Computed values

HgSnPo in P4/nmm, No. 129; r2SCAN+rVV10; interband contribution to ε_2 at 0.5 eV: 7.3; interband contribution to ε_2 at 0.75 eV: 23; interband contribution to ε_2 at 1 eV: 55; interband contribution to ε_2 at 1.25 eV: 84; interband contribution to ε_2 at 1.5 eV: 44; interband contribution to ε_2 at 2 eV: 31
intermetallic ZrNi₅Pt₆ in Cmmm, No. 65; r²SCAN; site-projected magnetic moment of Zr: -0.09 μ_B